DFT results

- hexagonal SrNiSb in P63/mmc, No. 194: r²SCAN+rVV10 plasma frequency 4.02 eV, √⟨v_F²⟩ 4.70 ×10⁵ m/s, ρ·λ 16.7 ×10⁻¹⁶ Ω m², ωp,min 1.31 eV, Drude plasma energy (maximum over directions) 4.83 eV, resistivity scaling figure of merit ρλ for the best axis 12.0 ×10⁻¹⁶ Ω m²
- orthorhombic Mg5PdIn6 in Immm, No. 71: r2SCAN ρλ along the worst axis 11.5 ×10⁻¹⁶ Ω m²